First-principles data

1. zinc-blende gallium monoarsenide (F-43m), substitutional Cu on the Ga site paired with substitutional Si on the Ga site, most favourable atomic arrangement for each defect charge: r2SCAN meta-GGA (-1/0) thermodynamic transition level above the valence band edge 0.21 eV, pressure coefficient of the energy separation from the VBM up to the (0/-1) level 0 meV/GPa, linear pressure coefficient of E_CBM − ε(0/-1) 111 meV/GPa
2. hafnium zirconate (P-1), substitutional Br on the O site, at the 2i position of the ordered alloy, a site surrounded by 1 Hf, 2 Zr and 1 O atoms at 2.20 Å on average: r2SCAN with HSE06 band edges (remark: the host's gap may be too narrow; this method missed its lab check) (+1/+3) thermodynamic transition level above the valence band edge 0.95 eV, (+1/+3) thermodynamic transition level below the conduction band edge 4.43 eV